Bi segregated at the Σ5 (310)[001] symmetric tilt grain boundary in fcc Au, one impurity atom per 0.54 nm² | r2SCAN (remark: this method missed its lab check) | solute binding energy at the most stable site relative to a substitutional site in bulk Au, negative if bound -0.91 eV